PBEsol gives WMoC (P3m1) (-3% uniaxial strain along [1-100]) a length of lattice vector a of 2.966 angstrom, a unit cell dimension c of 4.688 angstrom, a density ρ of 13.34 g/cc, an avg. NN distance rNN of 2.085 angstrom, a shortest Mo–neighbor distance in the first coordination shell of 2.082 angstrom and a distance from molybdenum to the furthest atom in its first coordination sphere of 2.102 angstrom.